Calculated properties

FeMn2Pt2Ni4 (space group Immm) | MACE-MPA-0 (machine-learned potential) (remark: not the ground state) | formation energy per atom: -0.14 eV/atom
Al<sub>2</sub>Ga<sub>2</sub>GeSb<sub>2</sub>Te (space group No. 5) | r²SCAN | formation energy per atom: -0.25 eV/atom
MoRu<sub>3</sub>Si<sub>2</sub> (space group No. 123) | PET-OMat-S (machine-learned potential) | formation energy per atom: -0.45 eV/atom
Sn<sub>2</sub>TaSe<sub>4</sub>Te<sub>2</sub> (space group No. 12) | r²SCAN | formation energy per atom: -0.43 eV/atom
In<sub>3</sub>PAs<sub>2</sub> (space group No. 44) | GGA-PBEsol | formation energy per atom: -0.19 eV/atom
TiSnO (space group No. 156) | rVV10 | formation energy per atom: -1.57 eV/atom
GaAlB<sub>2</sub>As<sub>4</sub> (space group No. 38) | WC (remark: doubtful: it includes the strain energy of another functional's geometry) | formation energy per atom: 0.00 eV/atom
W<sub>2</sub>Mn<sub>3</sub>CoGa<sub>2</sub> (space group No. 107) | MACE-MPA-0 (machine-learned potential) | formation energy per atom: -0.09 eV/atom
ZrRhPtIn (space group I-4m2) | HSE06 (remark: doubtful: it includes the strain energy of another functional's geometry) | formation energy per atom: -1.00 eV/atom
IrPt2 (space group P-3m1) | HSE06 (remark: doubtful: it includes the strain energy of another functional's geometry) | formation energy per atom: 0.06 eV/atom
BaCaF2Br2 (space group P4mm) | GGA-PBEsol | formation energy per atom: -3.12 eV/atom
SiC<sub>2</sub>O<sub>4</sub> (space group No. 15) | rVV10 | formation energy per atom: -1.21 eV/atom
SrCdS<sub>2</sub>O<sub>8</sub> (space group No. 164) | MACE-MPA-0 (machine-learned potential) | formation energy per atom: -1.93 eV/atom
In3GaP2Sb2 (space group C2) | PET-OMat-S (machine-learned potential) | formation energy per atom: -0.17 eV/atom
La5ScRh2Zn4 (space group I4mm) | SG4 | formation energy per atom: -0.37 eV/atom
Cs<sub>2</sub>AcLaSe<sub>2</sub>S<sub>2</sub> (space group No. 10) | rev-vdW-DF2 | formation energy per atom: -1.93 eV/atom
Ba2AuAs (space group R3m) | r²SCAN | formation energy per atom: -1.08 eV/atom
MgRhCu<sub>2</sub> (space group No. 139) | HSE06 | formation energy per atom: -0.20 eV/atom
SrCa2Zn (space group P4/mmm) | r²SCAN+rVV10 | formation energy per atom: -0.09 eV/atom
YScPdZn (space group No. 38) | LDA (remark: doubtful: it includes the strain energy of another functional's geometry) | formation energy per atom: -0.57 eV/atom
Mg2Zn3O5 (space group I4/mmm) | r²SCAN | formation energy per atom: -2.15 eV/atom
CdSiS3 (space group R-3) | mBEEF | formation energy per atom: -0.52 eV/atom
BaBe2P2 (space group I4/mmm) | HSE06 (remark: doubtful: it includes the strain energy of another functional's geometry) | formation energy per atom: -0.83 eV/atom
Cu<sub>2</sub>AgVTe<sub>4</sub> (space group No. 111) | SCAN | formation energy per atom: -0.25 eV/atom